Simulation summary

| Compound | Symmetry | System | Theory | Specific surface energy [J/m^2] |
|---|---|---|---|---|
| ordered PbSe0.5Te0.5 | R-3m | (11-20)-oriented surface, 9.0 Å thick layer | PET-OMat-S (machine-learned potential) | 0.21 |
| alpha-LiFeO2-type LiInO2 | - | (100)-oriented surface, 4.3 Å thick layer | MACE-MPA-0 (machine-learned potential) | 0.68 |